Calculations on interstitial H near the strained-Si0.75Ge0.25/Si(001) interface (pseudomorphic) (1.3 Å into the Si from interface 1, bonded to 2 Si at charge +1, bonded to 1 Si at charge -1) with r2SCAN (remark: one site in one model; the same calculation in HSE06 missed its lab check) yield a (+1/-1) charge transition level above the VBM of Si0.75Ge0.25 of 0.31 eV. Calculations on a Si dangling bond (backed by two Ge and one O) with added O near the interface of HfO2/SiO2 on Si0.75Ge0.25(001) strained to Si (0.4 Å into the Si0.75Ge0.25 from interface 4, the lower (001) face of Si0.75Ge0.25 against SiO2) with HISS (remark: one site in one model; one charge is only metastable; a lower structure may be missing; the same calculation in HSE06 missed its lab check) yield a (+1/0) charge transition level above the VBM of Si0.75Ge0.25 of -0.06 eV.